First-principles data

C15 Fe₂Sc(331) surface by r2SCAN → electron work function 3.5 eV
CaRhIn intermetallic (space group Pnma) by r2SCAN → ΔEf -0.6 eV/atom